a-SiO2 with a surface OH coverage of 4.1 per nm², inhibitor layer of 3-hexyne (bound by hexyne + H* → C6H11*), 1.45 nm² surface unit cell
functional: HSE06-D3(BJ)//r²SCAN+rVV10
remark: r2SCAN+rVV10 missed its lab check on layers' densities and losses; one patch of a glass that a learned potential made; the slab has a lower form; this layer may not form
saturation uptake per unit area, until sites run out or further molecules gain over 0.7 eV less than the first: 3.4 molecules per nm²